DFT results

Q: What does WC give for KCuSe [P4/nmm]?
A: The electron band mass is 0.11 mₑ.

Task: estimate the HSE06+D3(BJ) result for C20H14N4 [P-1] (pressurized to 3 GPa).
Answer: electron band mass 1.60 mₑ